Calculated properties

When non-crystalline As27Ge10In18Se45 is calculated with r2SCAN (remark: a learned potential made the glass), the static dielectric constant is 16.936.
We ran r2SCAN on amorphous Hf53La47 oxide (remark: a learned potential made the glass) and found that its static dielectric constant is 20.730.
When amorphous Al51Ti36Hf13 oxide is calculated with r2SCAN (remark: a learned potential made the glass), the static dielectric constant is 14.497.
When non-crystalline Nb0.67Hf0.33O2.335 is calculated with r2SCAN (remark: a learned potential made the glass), the static dielectric constant is 20.430.